{"formula": "baddeleyite-type HfO₂", "case": "fluorine-on-oxygen substitution, O_3c site, defect charge -1, N_def = 1×10²⁰ cm⁻³, scattering by carriers omitted, directional average", "xc": "PBEsol (partly with r2SCAN force constants) + T-matrix and Boltzmann transport", "remark": "the same calculation in r2SCAN missed its lab check on dopants that give free carriers; the defect's scattering is probably a little low; the change in the bonds probably reaches beyond the atoms calculated; the host's anharmonic force constants fit less well than usual; sensitive to a small gap between the defect's levels", "κph at 300 K for a 20 nm phonon-boundary scattering length [W/(m·K)]": 4.73, "κph at 300 K for a 100 nm phonon-boundary scattering length [W/(m·K)]": 7.16, "κph at 300 K for a 1000 nm phonon-boundary scattering length [W/(m·K)]": 9.89}
{"formula": "4H-SiC", "sg": "P6_3mc", "case": "erbium dopant on a carbon site, 4H, C k site, +3 charge state, off-center Er, resembling a vacancy–interstitial pair, free-carrier scattering neglected, defect concentration 1×10²⁰ cm⁻³", "xc": "PBEsol (partly with r2SCAN force constants) + T-matrix and Boltzmann transport", "remark": "the same calculation in r2SCAN missed its lab check on dopants that give free carriers; the defect's scattering is probably a little low; from a small supercell, whose images affect the defect strongly; sensitive to a small gap between the defect's levels", "lattice thermal conductivity perpendicular to the c axis at 300 K [W/(m·K)]": 84.0, "κph(300 K) along c [W/(m·K)]": 85.0}
{"formula": "c-In₂O₃", "case": "interstitial boron atom, charge state +3, free-carrier scattering neglected", "xc": "PBEsol (partly with r2SCAN force constants) + T-matrix and Boltzmann transport", "remark": "the same calculation in r2SCAN missed its lab check on dopants that give free carriers; the defect's scattering is probably a little low", "lattice thermal conductivity (LTC) with 1 × 10^17 defects/cm^3 at T = 300 K [W/(m·K)]": 12.8, "phononic thermal conductivity at 300 K with 1 × 10¹⁸ defects per cubic centimeter [W/(m·K)]": 12.7, "lattice thermal conductivity at 300 K for a defect concentration of 1 × 10¹⁹ cm⁻³ [W/(m·K)]": 12.1, "300 K lattice thermal conductivity at a defect density of 1E20 cm-3 [W/(m·K)]": 9.21}
{"formula": "zinc-blende BP", "case": "oxygen-on-phosphorus substitution, O relaxes away from the ideal site, net defect charge -1, phonon scattering by carriers not included", "xc": "PBEsol (partly with r2SCAN force constants) + T-matrix and Boltzmann transport", "remark": "the same calculation in r2SCAN missed its lab check on dopants that give free carriers; from a small supercell, whose images affect the defect strongly", "lattice thermal conductivity (LTC) with 1 × 10^17 defects/cm^3 at T = 300 K [W/(m·K)]": 492, "phononic thermal conductivity at 300 K with 1 × 10¹⁸ defects per cubic centimeter [W/(m·K)]": 461, "lattice thermal conductivity at 300 K for a defect concentration of 1 × 10¹⁹ cm⁻³ [W/(m·K)]": 328, "300 K lattice thermal conductivity at a defect density of 1E20 cm-3 [W/(m·K)]": 146, "phonon heat conductivity for 1 × 10²¹ defects per cubic centimeter at 300 K [W/(m·K)]": 48.9}
{"formula": "wurtzite AlN", "sg": "P6₃mc", "case": "potassium-on-aluminum substitution, defect charge -2, conc. 1E20 cm-3, w/o free-carrier scattering, directional avg.", "xc": "PBEsol (partly with r2SCAN force constants) + T-matrix and Boltzmann transport", "remark": "the same calculation in r2SCAN missed its lab check on dopants that give free carriers; the defect's scattering is probably a little low", "κph at 300 K for a 20 nm phonon-boundary scattering length [W/(m·K)]": 25.5, "κph at 300 K for a 100 nm phonon-boundary scattering length [W/(m·K)]": 48.5, "κph at 300 K for a 1000 nm phonon-boundary scattering length [W/(m·K)]": 72.4}
{"formula": "cubic AlSb", "case": "magnesium-on-aluminum substitution, charge state -1, free-carrier scattering neglected, defect concentration 1 × 10²⁰ cm⁻³", "xc": "r2SCAN + T-matrix and Boltzmann transport", "remark": "this method missed its lab check on dopants that give free carriers; the defect's scattering is probably a little low", "κph at 300 K for a 20 nm phonon-boundary scattering length [W/(m·K)]": 4.91, "κph at 300 K for a 100 nm phonon-boundary scattering length [W/(m·K)]": 11.3, "κph at 300 K for a 1000 nm phonon-boundary scattering length [W/(m·K)]": 22.9}
{"formula": "wurtzite GaN", "case": "lanthanum-on-gallium substitution, neutral defect, directionally averaged", "xc": "HSE06 (partly with r2SCAN force constants) + T-matrix and Boltzmann transport", "remark": "the same calculation in r2SCAN missed its lab check; from a small supercell, whose images affect the defect strongly", "lattice thermal conductivity (LTC) with 1 × 10^17 defects/cm^3 at T = 300 K [W/(m·K)]": 237, "phononic thermal conductivity at 300 K with 1 × 10¹⁸ defects per cubic centimeter [W/(m·K)]": 226, "lattice thermal conductivity at 300 K for a defect concentration of 1 × 10¹⁹ cm⁻³ [W/(m·K)]": 182, "300 K lattice thermal conductivity at a defect density of 1E20 cm-3 [W/(m·K)]": 92.4, "phonon heat conductivity for 1 × 10²¹ defects per cubic centimeter at 300 K [W/(m·K)]": 29.2}
{"formula": "bromellite (BeO)", "case": "magnesium-on-beryllium substitution, charge state -2, free-carrier scattering neglected, directionally averaged", "xc": "HSE06 (partly with r2SCAN force constants) + T-matrix and Boltzmann transport", "remark": "the same calculation in r2SCAN missed its lab check on dopants that give free carriers; the defect's scattering is probably a little low", "lattice thermal conductivity (LTC) with 1 × 10^17 defects/cm^3 at T = 300 K [W/(m·K)]": 381, "phononic thermal conductivity at 300 K with 1 × 10¹⁸ defects per cubic centimeter [W/(m·K)]": 365, "lattice thermal conductivity at 300 K for a defect concentration of 1 × 10¹⁹ cm⁻³ [W/(m·K)]": 272, "300 K lattice thermal conductivity at a defect density of 1E20 cm-3 [W/(m·K)]": 92.6, "phonon heat conductivity for 1 × 10²¹ defects per cubic centimeter at 300 K [W/(m·K)]": 19.9}
{"formula": "C", "sg": "Fd3̄m", "case": "nitrogen substitutional, charge state +1, free-carrier scattering neglected", "xc": "HSE06 (partly with r2SCAN force constants) + T-matrix and Boltzmann transport", "remark": "the same calculation in r2SCAN missed its lab check on dopants that give free carriers", "lattice thermal conductivity (LTC) with 1 × 10^17 defects/cm^3 at T = 300 K [W/(m·K)]": 2620, "phononic thermal conductivity at 300 K with 1 × 10¹⁸ defects per cubic centimeter [W/(m·K)]": 2610, "lattice thermal conductivity at 300 K for a defect concentration of 1 × 10¹⁹ cm⁻³ [W/(m·K)]": 2540, "300 K lattice thermal conductivity at a defect density of 1E20 cm-3 [W/(m·K)]": 2160, "phonon heat conductivity for 1 × 10²¹ defects per cubic centimeter at 300 K [W/(m·K)]": 1400}
{"formula": "zinc-blende AlP", "sg": "F-43m", "case": "O on P's site, charge +1, O relaxed off the site, no free-carrier scattering, 1e20 defects/cm³", "xc": "PBEsol (partly with r2SCAN force constants) + T-matrix and Boltzmann transport", "remark": "the same calculation in r2SCAN missed its lab check on dopants that give free carriers; the defect's scattering is probably a little low", "lattice thermal conductivity at 300 K with defect scattering from force-constant changes only [W/(m·K)]": 40.8}
{"formula": "zinc-blende InAs", "sg": "F-43m", "case": "Zr on In's site, charge +1, no free-carrier scattering, 1e20 defects/cm³", "xc": "r2SCAN + T-matrix and Boltzmann transport", "remark": "this method missed its lab check on dopants that give free carriers; the defect's scattering is probably a little low; the host's gap nearly or wholly closes in this functional", "lattice thermal conductivity at 300 K with defect scattering from force-constant changes only [W/(m·K)]": 15.7}
{"formula": "wurtzite ZnO", "sg": "P6₃mc", "case": "yttrium-on-zinc substitution, charge state +1, free-carrier scattering neglected, defect concentration 1 × 10²⁰ cm⁻³", "xc": "PBEsol (partly with r2SCAN force constants) + T-matrix and Boltzmann transport", "remark": "the same calculation in r2SCAN missed its lab check on dopants that give free carriers; the defect's scattering is probably a little low", "lattice thermal conductivity perpendicular to the c axis at 300 K [W/(m·K)]": 31.6, "κph(300 K) along c [W/(m·K)]": 30.6}